PBEsol on HSE06 geometries run on MgO [Fm-3m], Al on Mg's site next to B on Mg's site, charge +1, spin 1/2, about Cs symmetry, nucleus: Mg with 6 O at 2.04 to 2.12 Å and 1 B at 2.53 Å, 2.53 Å from the atom with the most spin (remark: the isotropic part lacks core polarization) finished: isotropic part of the ²⁵Mg hyperfine tensor = -6.97 MHz, anisotropic ²⁵Mg hyperfine coupling constant b (A∥ = a + 2b) = -0.13 MHz
PBEsol on HSE06 geometries run on 4H-SiC [P6₃mc, No. 186], Cᵢ–Mg_Si pair, 4H polytype, charge -1, spin 1/2, on the quasi-cubic site of Si, about Cs symmetry, nucleus: Mg with 5 C at 2.05 to 2.22 Å, part of the defect, 2.22 Å from the atom with the most spin (remark: the isotropic part lacks core polarization) finished: isotropic part of the ²⁵Mg hyperfine tensor = 0.67 MHz, anisotropic ²⁵Mg hyperfine coupling constant b (A∥ = a + 2b) = 0.11 MHz
r²SCAN on HSE06 geometries run on HfO₂ [Pca2₁, No. 29], Mg_Hf–C_O pair, charge +1, spin 1/2, on the O site with 3 Hf at a mean 2.10 Å, about C1 symmetry, nucleus: Mg with 6 O at 1.96 to 2.34 Å and 1 C at 2.22 Å, part of the defect, 2.22 Å from the atom with the most spin (remark: the electron may be partly the host's own; the isotropic part lacks core polarization) finished: isotropic part of the ²⁵Mg hyperfine tensor = 0.51 MHz, anisotropic ²⁵Mg hyperfine coupling constant b (A∥ = a + 2b) = -0.76 MHz